Simulation summary

CdZn3O4 (P3m1) by HSE06 with spin-orbit coupling where it matters, averaged at 300 K, over all directions => direction-averaged hole mass from HSE06 2.64 m₀